At the transition-state theory on ωB97M-V//r2SCAN+rVV10 level, H2 adsorbed on methylated amorphous SiO2 (a model of SiOCH), with 2.8 Si-CH3 and 1.4 OH per nm², carrying the product of O-H* + Ru(tmm)(CO)3 → O-Ru(CO)3(tmm·H)* (1.45 nm² slab cell, gas phase at 10 Pa) (remark: not checked against measurements; one patch of a glass that a learned potential made; the precursor's own reaction is doubtful; the slab may have a lower form) shows a log10(θ) at adsorption-desorption equilibrium for the intact molecule, 250 °C, reactions ignored of -7.5.